formula & case & functional & remark & distance from the attacked La to the leaving O [Å] & distance from the attacked La to the molecule's attacking H [Å] & distance from the molecule's attacking H to the transferred H [Å] & distance from the leaving O to the transferred H [Å] \\
\hline
a-LaAlO$_3$ & reaction La-O + H2 → La-H + H-O of one molecule with one La-O bond, a single representative La–O bond, 2.68 Å, whose attacked La has 6 O nearest neighbours and whose leaving O has 1 Al and 3 La at angles of 92°, 100° and 141° to it, after the reaction step & r2SCAN+rVV10 & a learned potential made the glass; other bonds change too; the attacked bond doesn't fully break & 2.88 & 2.29 & 3.26 & 0.98 \\
amorphous La2Si2O7 & reaction La-O + H2 → La-H + H-O of one molecule with one La-O bond, at one 2.36 Å bond picked for a low transition state and for a low product, with the attacked La bonded to 7 O, and the leaving O to 3 La at angles of 109° and 110° to the bond, with the molecule beside it, before it reacts & r2SCAN+rVV10 & a learned potential made the glass & 2.39 & 2.75 & 0.76 & 2.19 \\